First-principles data

WVSi4 (Cmmm) was studied in DFT-r2SCAN, where its density of states within about 0.2 eV of the Fermi level equals 0.304 states/eV per atom.

VHfH3 (Cmcm) was studied in DFT-PBEsol, where its magnetic moment equals 0.13 μB/atom.

Within DFT-PBE, PbPd2V (Fm-3m) (on the lattice of VNi2Pb) is found to have a magnetic moment of 0.52 μB/atom.

Within HSE06@PBE, ordered Ge0.5Si0.5O2 (P2_1) (+3% uniaxial strain along [100]) is found to have a theoretical smallest direct gap of 5.878 eV.

Within DFT (LDA), ordered Sn0.5Ge0.5O2 (F-43m) is found to have a formation energy of -1.55 eV/atom.

Ge6Si5C (P3m1) (-2.4% biaxial strain in the (11-20) plane) was studied in DFT-PBEsol, where its volume equals 19.1 Å³/atom.

Pd3Co (P4/mmm) (at 8 GPa) was studied in DFT-r2SCAN, where its theoretical band gap equals 0.00 eV.

Within GFN1-xTB (tight binding), hexagonal boron nitride (-3% uniaxial strain along [11-20], other dimensions held) (remark: doubtful) is found to have a hole mass (harmonic mean over directions) of 1.216 m_e.